## rhombohedral Ti7Sn4 [R-3m, #166]
r²SCAN results
crystal density: 6.37 g/cm^3
E_hull (compound itself excluded from the hull): 30 meV atom⁻¹
cohesive energy (E_coh): 4.52 eV per atom
Fermi-level density of states: 0.54 per eV per atom

## α-AlF3 [R-3c]
r2SCAN+rVV10 results
elongation of the equilibrium crystal habit: 1.04
equilibrium crystal shape (ECS) flatness: 1
fraction of the Wulff shape covered by the predominant {hkl} family: 29 %
surface energy weighted by Wulff facet area fractions: 1.26 J/m2
E_form (5 nm NP): -3.805 eV per atom
sphericity of the equilibrium crystal shape: 0.962